Task: estimate the r2SCAN meta-GGA result for a configurationally random alloy of SrAl2In2 (I4/mmm).
Answer: mean nearest-neighbour Al–Al distance 2.70 angstrom, mean nearest-neighbor Al–In bond distance 2.80 angstrom and mean nearest-neighbour In–In distance 2.91 angstrom

Task: estimate the r2SCAN meta-GGA result for a configurationally random alloy of Cu2SiSe1.125S1.875 (Cc).
Answer: mean nearest-neighbor Cu–Se bond distance 2.41 angstrom, mean nearest-neighbor Cu–S bond distance 2.29 angstrom, mean nearest-neighbor Si–Se bond distance 2.30 angstrom and mean nearest-neighbor Si–S bond distance 2.18 angstrom